According to r2SCAN with HSE06 band edges, a Te vacancy in Bi₂O₂Te (#139) (under the most favorable growth conditions for the defect) (remark: further charges may be stable) has an E_f(q = +2, EF = E_VBM) of -0.07 eV, an E_f(q = +1, EF = E_VBM) of 0.23 eV and an E_f(q = 0, EF = E_VBM) of 0.52 eV.